Calculated properties

At the r2SCAN+SOC level, the (100) surface of Al3N2As (Imm2) (4.9 Å slab) (remark: doubtful: it includes the strain energy of another functional's geometry) shows a surface energy γ of 1.27 J m-2. At the SevenNet-0 (machine-learned potential) level, a neutral Y interstitial in Nb2YLaO8 (C2) (pure-element reservoirs, 24-atom supercell) shows a defect formation enthalpy ΔHf of 2.08 eV. According to DFT (PBEsol), Zn3GaAl2In3O12 (Cm) has a me* of 0.22 m0. According to DFT (PBE), a neutral Si vacancy defect (site 3 of 5) in Pt5PdGeSi5 (P4mm) (cell size N_atoms = 48) has a N(E) within ~0.4 eV of EF of 0.165 states/eV per atom. At the HSE06@PBE level, the (11-20) surface of ZnCdSSe (P3m1) (6.1 Å slab) shows a CBM depth below vacuum of 3.73 eV. At the MACE-MPA-0 (machine-learned potential) level, Co-site Mn in Al3Co (P4/mmm) (1 of 8 replaced) shows a ΔE_sub of 0.77 eV. According to DFT (PBEsol), the (110) surface of zirconium disilicide (ZrSi2) (Fddd) (6.6 Å slab) (remark: doubtful: it includes the strain energy of another functional's geometry) has a surface energy γ of 2.27 J m-2. According to SevenNet-l3i5 (machine-learned potential), Zn3CdMg2O6 (Cm) has a B0 of 117 GPa. According to MACE-MPA-0 (machine-learned potential), a neutral O vacancy defect (next to 2 Re) in TcReO6 (P4/mmm) (pure-element reservoirs, 32-atom supercell) has a defect formation enthalpy ΔHf of 2.84 eV. According to vdW-DF2, SnScSbTe4 (R3m) has a me* of 0.34 m0. At the DFT (PBE) level, a neutral Ti vacancy defect in ThMn12-type TiBe12 (52-atom host supercell, Be-rich regime) shows a defect formation enthalpy ΔHf of 2.32 eV. According to SCAN, Sn2HfN4 (P2_1/m) (remark: doubtful) has a directional harmonic mean hole mass ⟨1/mh*⟩⁻¹ of 1.625 m0.